TiC (Fm-3m), P trapped at a vacancy of C, P next to 6 Ti, including the vacancy's formation, P taken from PH3 with release of H2, removed C referred to the pure element
functional: RPBE on rescaled r2SCAN geometries
remark: not checked against measurements
solution energy without ZPE correction: 1.16 eV
heat of solution with the ZPE correction calculated in r2SCAN: 1.01 eV

the reaction NH2NH* → NH2* + NH* on Ir(100)
functional: harmonic transition-state theory on r2SCAN+rVV10//rev-vdW-DF2
remark: the same calculation in rev-vdW-DF2 missed its lab check on barriers
log10 of the forward rate coefficient in s⁻¹ at 200 °C: 9.4
log10 of the forward rate coefficient in s⁻¹ at 300 °C: 10.1
log10 of the forward rate coefficient in s⁻¹ at 400 °C: 10.6
log10 of the reverse rate coefficient in s⁻¹ per surface site at 300 °C, for unit coverages of the reacting species: -5.6

gaseous Cr(C8H10O2)(CO)3 (C8H10O2 has SMILES COc1cccc(OC)c1), from the crystal with space group Pnma, 8 formula units per primitive cell
functional: rev-vdW-DF2
molecular dipole moment: 6.23 D
lowest vibrational frequency in the harmonic approximation: 29 cm^-1
average chromium–carbon bond length: 2.096 Å

PtS2 monolayer on a polar single-layer CuBiP2S6 substrate, (√3×√3)R30° on (1×1), polar layer strained to fit, with PtS2 on its Cu-bearing face and its dipole pointing toward that face
functional: rev-vdW-DF2
remark: not checked against measurements
interlayer gap Δz between the interfacial atomic planes: 2.940 Å
electric potential of the vacuum above relative to the vacuum below: 0.112 V